Q: What does DFT (r2SCAN) give for the point defect Ge(Si) in orthorhombic platinum silicide in Pnma (dopant: Ge, 12.5%)?
A: The near-Fermi-level density of states (DOS, window half-width ≈ 0.4 eV) is 0.232 states/eV per atom.

Q: What does DFT-PBEsol give for the point defect F(N) (next to 2 Hf and 4 Zr) in Zr₅HfN₆ in C2/m (dopant: F, 8.33%)?
A: The near-Fermi-level density of states (DOS, window half-width ≈ 0.4 eV) is 0.335 states/eV per atom.

Q: What does SCAN give for PrCd₃ in Fm3̄m (remark: not the ground state)?
A: The near-Fermi-level density of states (DOS, window half-width ≈ 0.4 eV) is 1.233 states/eV per atom, the spin polarization ratio near the Fermi energy is 77.63 % and the maximum atom-resolved spin moment is 2.159 Bohr magnetons.

Task: estimate the DFT (LDA) result for a neutral C vacancy in KMo2AgC2 in P-6m2 (24-atom cell).
Answer: near-Fermi-level density of states (DOS, window half-width ≈ 0.4 eV) 0.677 states/eV per atom

Q: What does DFT-PBEsol give for the neutral point defect Vac(Si) (site 6 of 6) in Sn₂Si₃ in R3m (30-atom host supercell)?
A: The near-Fermi-level density of states (DOS, window half-width ≈ 0.4 eV) is 0.203 states/eV per atom.

Task: estimate the DFT (r2SCAN) result for AlGaNP in Pmm2.
Answer: near-Fermi-level density of states (DOS, window half-width ≈ 0.4 eV) 0.030 states/eV per atom

Task: estimate the DFT (r2SCAN) result for Pa3Sb4 in I-43d.
Answer: near-Fermi-level density of states (DOS, window half-width ≈ 0.4 eV) 2.229 states/eV per atom

Task: estimate the DFT (r2SCAN) result for Nb₂TaHfN₄ in P3m1.
Answer: near-Fermi-level density of states (DOS, window half-width ≈ 0.4 eV) 0.228 states/eV per atom